Simulation summary

Al3Ir2NiY3 in P-62m, (10-10) facet, 17.9 Å thick by PBEsol -> computed band gap 0.00 eV
In2MnS6Zr2 in C2/m, (010) facet, 5.4 Å thick by r²SCAN (remark: not the ground state) -> surface energy γ 1.06 J m-2
AuBaScTe3 in P21/m, (110) facet, 11.5 Å thick by mBEEF -> ionisation energy 4.59 eV
Mg3Ni4P4 in C2/m, neutral antisite nickel on the magnesium sublattice (Ni(Mg)) (6-fold site), supercell size: 33 atoms by r²SCAN -> average outward displacement of the defect's nearest neighbors -0.047 Å, maximum atomic displacement in the host lattice 0.130 Å
AuLa2Mg4Pd in Amm2, neutral antisite lanthanum on the magnesium sublattice (La(Mg)) (next to 1 Au, 5 La, 4 Mg and 2 Pd), supercell size: 32 atoms by r²SCAN -> density of states N(E) averaged over approximately E_F ± 0.4 eV 0.623 states/eV per atom
MoSe3TeZr in P3m1, chlorine atom occupying a selenium lattice site (Cl(Se)) (site 2 of 3), on 1 of 12 sublattice sites by SCAN+rVV10 -> density of states N(E) averaged over approximately E_F ± 0.4 eV 0.498 states/eV per atom
MnCo3Pt7Ni5 in Imm2 by MACE-MPA-0 (machine-learned potential) -> polycrystalline shear modulus in the Voigt-Reuss-Hill approximation 93.20 GPa, E_VRH 244.3 GPa, ν_VRH 0.310
Ga4HfTiZr4 in P4/m by PBEsol -> density of states N(E) averaged over approximately E_F ± 0.4 eV 1.025 states/eV per atom, spin polarization around the Fermi energy -0.80 %, polycrystalline shear modulus in the Voigt-Reuss-Hill approximation 76.62 GPa, E_VRH 190.7 GPa, highest phonon frequency at q = 0 for the cell used in the calculation 268.5 cm^-1, maximum atom-resolved spin moment 0.658 Bohr magnetons
Ga6PAs2Sb3 in Cm, neutral P-on-Sb antisite (site 1 of 3), 36-atom cell, from the pure elements by r²SCAN+rVV10 (remark: doubtful: it includes the strain energy of another functional's geometry) -> ΔE_f -0.41 eV
SnF3 in Fm-3m by GLLB-SC -> computed lowest direct bandgap 5.411 eV
Pt2NiGe4 in R-3m by MACE-MPA-0 (machine-learned potential) -> polycrystalline shear modulus in the Voigt-Reuss-Hill approximation 33.42 GPa, E_VRH 91.63 GPa, elastic tensor component C11 140.3 GPa, elastic tensor component C12 97.73 GPa, elastic tensor component C13 92.74 GPa, elastic tensor component C33 244.6 GPa
Au2BaCa2 in I4/mmm, (100) facet, 7.2 Å thick by r²SCAN -> surface energy γ 0.52 J m-2
Co3MoRu3W in P-6m2, iron atom occupying a ruthenium lattice site (Fe(Ru)), on 1 of 9 sublattice sites by PBEsol -> density of states N(E) averaged over approximately E_F ± 0.4 eV 0.960 states/eV per atom
InGaSTe in P-6m2, Bi substituting for Te, 1 in 8 by rVV10 (remark: doubtful: the moment doesn't fit the electron count, so bands are partly filled on this k-mesh) -> total magnetization of the cell 0.556 Bohr magnetons, maximum atom-resolved spin moment 0.161 Bohr magnetons
Cu3NiSi2Sr2 in P3m1, neutral antisite silicon on the copper sublattice (Si(Cu)) (site 2 of 3), supercell size: 32 atoms by HSE06 -> density of states N(E) averaged over approximately E_F ± 0.4 eV 0.289 states/eV per atom
MgLa4Zn3 in Pmmm, Sr substituting for La (next to 6 La, 2 Mg and 6 Zn), 1 in 16 by r²SCAN -> density of states N(E) averaged over approximately E_F ± 0.4 eV 0.928 states/eV per atom